First-principles data

Formula & Case & Functional & C displacement from the ideal lattice site [Å] \\
\hline
corundum (Al$_2$O$_3$) & C substituting for O, neutral, 2 unpaired electrons & r2SCAN & 0.09 \\